First-principles data

Compound; Symmetry; Case; Functional; Remark; Result
adsorbate-free W(110); -; "C atom (bonded to H, 2 C and Ru; C-C 1.41 to 1.43 Å, C-Ru 2.32 Å; one of 2 alike) of intact adsorbed Ru(EtCp)2, surface coverage 0.88 nm⁻²"; RPBE ΔSCF on r2SCAN+rVV10 geometries; "not checked against measurements; partly dissociated, with a bond stretched by over 18%"; core-level C 1s binding-energy shift (relative to C bonded to H, 2 C and Ru in gaseous Ru(EtCp)2, 1.43, 1.43 and 2.18 Å from its heavy neighbours, after adding the adsorbate-free surface's work function) -0.47 eV
C; Fd-3m; substitutional arsenic impurity next to hydrogen at an interstitial site, charge 0, atom: C with 3 C at 1.49 to 1.55 Å and 1 As at 1.79 Å, 1.8 Å from the defect; PBEsol ΔSCF on r2SCAN geometries; such values missed their lab check; core-level C 1s binding-energy shift (relative to the perfect crystal) -0.99 eV
adsorbate-free Ru(0001); -; "C atom (in CH3Al; bonded to 3 H and Al) of reacted AlHMe2 (split into CH4Al (on Ru) and CH3 (on Ru)), surface coverage 0.99 nm⁻²"; RPBE ΔSCF on r2SCAN+rVV10 geometries; "not checked against measurements; other products may be lower"; core-level C 1s binding-energy shift (relative to C bonded to 3 H and Al in gaseous AlHMe2, after adding the adsorbate-free surface's work function) -1.33 eV
amorphous SiO2 with a surface OH density of 4.1 nm⁻²; -; "C atom (in a molecule with no bond to the surface; bonded to 3 H and C) of intact adsorbed MeCHO, surface coverage 0.69 nm⁻²"; PBEsol ΔSCF on r2SCAN+rVV10 geometries; "not checked against measurements; one small patch, and a learned potential made the glass; the surface is metastable, as it has a lower form; at best metastable, as a reacted form is lower"; core-level C 1s binding-energy shift (relative to C bonded to 3 H and C in gaseous MeCHO) -0.22 eV